First-principles data

Within DFT (PBEsol), ZnAlInO4 (R3m, rhombohedral) is found to have a volume of 11 Å³ per atom.
A 2D form of Tl4H3F was studied in revPBE (remark: doubtful), where its ionization potential equals 4.5 eV.
Within HSE06@PBE, a 2D form of SnGeSeTe (Pm, monoclinic) (1-layer slab) is found to have a calculated band gap of 0.9 eV.
A neutral Ge interstitial in Th2SiGe (Pmc21) (32-atom cell) was studied in r2SCAN meta-GGA, where its largest shift of a host atom equals 0.563 Å.
The (100) surface plane of NiCoFe2 (I4/mmm, tetragonal) (7.3 Å thick film) was studied in DFT (PBE), where its net magnetic moment equals 2.0 μB per atom.
A neutral Li interstitial in Mg4SSe2Te (Cm) (32-atom cell, from the pure elements) was studied in rSCAN (remark: doubtful: it includes the strain energy of another functional's geometry), where its formation energy equals 0.7 eV.
The (100) surface plane of CoFeMn (Fmm2, orthorhombic) (6.8 Å thick film) was studied in DFT (PBEsol), where its mean distance to the nearest neighbour equals 2.361 Å, its distance between the film's outermost nuclei equals 5.858 Å and its shortest distance between two atoms equals 2.291 Å.
TaNS (P4/nmm) was studied in PET-OMat-S (machine-learned potential), where its bulk modulus equals 201 GPa.
Within r2SCAN+rVV10, a neutral iron vacancy in NiFe (R-3m, rhombohedral) (Ni-rich limit, 32-atom supercell) (remark: doubtful: it includes the strain energy of another functional's geometry) is found to have a formation energy of 1.6 eV.
Within DFT (PBE), CoFeCr4B4 (P4/m, tetragonal) is found to have a net magnetic moment of 0.2 μB per atom.
Within HSE06@PBE, the (010) surface of Al2GeSiO7 (Cm) (7.9 Å film) is found to have a calculated band gap of 4.7 eV.
Within PET-OMAD-S (machine-learned potential), W2V (Fmmm, orthorhombic) is found to have a shear modulus (Hill average) of 96.48 GPa, a Young's modulus (Hill average) of 257.0 GPa, a Poisson's ratio (Hill average) of 0.332, a longitudinal speed of sound in a polycrystal of 4.957 km/s, a transverse speed of sound in a polycrystal of 2.487 km/s and an elastic Debye temperature of 337.8 K.
Within PET-MAD-S 1.6 (machine-learned potential), La substituting for Ba in BaAlSi (P-6m2) (1 in 8) is found to have a substitution energy of -0.5 eV.
Within r2SCAN meta-GGA, a chlorine-for-oxygen substitution (site 3 of 4) in K6Si2O7 (P21/c, monoclinic) (1 of 14 replaced) is found to have a substitution energy of 4.0 eV.
The (001) surface plane of orthorhombic barium chloride (Pnma, orthorhombic) (9.4 Å thick film) was studied in PBE0@PBE, where its ionization potential equals 8.2 eV.
SnCs2Cl2I4 (I4/mmm, tetragonal) was studied in r2SCAN meta-GGA, where its volume equals 42 Å³ per atom.